Calculated properties

Formula, Space group, System, Theory, Calculated HOMO-LUMO energy gap ΔEHL [eV]
monoclinic SnGeBi2Se5, Cm, "Cu(Sn) defect, sublattice concentration 1/4", HSE06 hybrid DFT, 0.000